Computed values

| formula | symmetry | system | functional | result |
|---|---|---|---|---|
| delafossite copper aluminum oxide | R-3m | indium-for-copper substitution, 1 in 7 | r2SCAN | lattice constant a 2.852 Å; lattice constant c 17.40 Å; mean distance from the doped site to its 2 nearest neighbours 2.195 Å; change in volume per atom 3.202 % |
| ScFeIn₅ | Pmmm | ruthenium-for-iron substitution, 1 in 4 | r2SCAN | lattice constant a 4.547 Å; lattice constant b 4.547 Å; lattice constant c 7.371 Å; mean distance from the doped site to its 8 nearest neighbours 2.730 Å; change in volume per atom 0.148 % |